First-principles data

compound & space group & system & functional & net magnetic moment μ [Bohr magnetons per atom] \\
\hline
Pd4Co2Si3 & Amm2 & spins ferromagnetic & PW91 & 0.09 \\
cubic Ta4Fe2C & No. 227 & - & GGA-PBE & 0.00 \\